Task: estimate the r2SCAN+rVV10 result for Rb2NaCu2Br6 (No. 12).
Answer: energy of formation -1.20 eV per atom

Q: What does r2SCAN give for Y3RuGa3 (No. 12)?
A: The energy of formation is -0.68 eV per atom.

Q: What does r2SCAN give for Ti2NbRu3 (No. 123)?
A: The energy of formation is -0.65 eV per atom.

Task: estimate the r2SCAN+rVV10 result for Y6PtTe3S2 (No. 12).
Answer: energy of formation -1.79 eV per atom

Q: What does r2SCAN+rVV10 give for BaSrMgAsP (No. 36)?
A: The energy of formation is -1.23 eV per atom.

Task: estimate the r2SCAN+U result for Sr3CoTi2O9 (No. 164).
Answer: energy of formation -2.93 eV per atom

Task: estimate the r2SCAN result for GdYScSbO7 (No. 74).
Answer: energy of formation -3.20 eV per atom

Task: estimate the r2SCAN result for Pd5Au7 (C2/m).
Answer: energy of formation -0.08 eV per atom

Task: estimate the r2SCAN result for Mg2Pd5Bi (I4/mmm).
Answer: energy of formation -0.47 eV per atom

Task: estimate the r2SCAN result for Pd7InBi2Sb2 (No. 12).
Answer: energy of formation -0.36 eV per atom

Q: What does r2SCAN+rVV10 give for PtTeI2 (No. 11)?
A: The energy of formation is -0.26 eV per atom.

Task: estimate the r2SCAN result for ScMn2Al10 (Cmcm).
Answer: energy of formation -0.26 eV per atom

Task: estimate the r2SCAN result for VGeSb (No. 129).
Answer: energy of formation -0.16 eV per atom

Q: What does r2SCAN give for MgNi4Al3 (No. 123)?
A: The energy of formation is -0.55 eV per atom.

Task: estimate the r2SCAN result for Rb3CuSi4 (No. 59).
Answer: energy of formation -0.13 eV per atom

Task: estimate the r2SCAN+rVV10 result for Ba2CuAgSb2 (P-6m2).
Answer: energy of formation -0.86 eV per atom

Task: estimate the r2SCAN result for Sc2RhZn (No. 51).
Answer: energy of formation -0.73 eV per atom

Q: What does r2SCAN give for RbCd(SO4)2 (No. 147)?
A: The energy of formation is -1.51 eV per atom.

Q: What does r2SCAN give for Ba3InNb2O9 (No. 164)?
A: The energy of formation is -2.95 eV per atom.

Task: estimate the r2SCAN result for RuIn2 (No. 123).
Answer: energy of formation -0.17 eV per atom

Task: estimate the r2SCAN result for ScCuSi (No. 194).
Answer: energy of formation -0.66 eV per atom

Q: What does r2SCAN give for MgAg3Ga2 (Cmmm)?
A: The energy of formation is -0.04 eV per atom.

Task: estimate the r2SCAN result for RuPd3In4 (No. 123).
Answer: energy of formation -0.44 eV per atom

Q: What does r2SCAN give for Pd3BiP (No. 62)?
A: The energy of formation is -0.36 eV per atom.

Task: estimate the r2SCAN result for SrAg (No. 62).
Answer: energy of formation -0.29 eV per atom

Q: What does r2SCAN give for KNa2NpF6 (R3)?
A: The energy of formation is -3.38 eV per atom.

Task: estimate the r2SCAN result for TlCaO2Cl (No. 11).
Answer: energy of formation -1.82 eV per atom

Q: What does r2SCAN give for CaYRh2As2 (No. 164)?
A: The energy of formation is -1.06 eV per atom.

Task: estimate the r2SCAN result for Mn2Au8Al (C2/m).
Answer: energy of formation -0.23 eV per atom

Q: What does r2SCAN give for TiNb4In (No. 65)?
A: The energy of formation is -0.10 eV per atom.

Task: estimate the r2SCAN result for cubic RbPbF3.
Answer: energy of formation -2.64 eV per atom

Task: estimate the r2SCAN+U result for NiRuSbO6 (No. 163).
Answer: energy of formation -1.32 eV per atom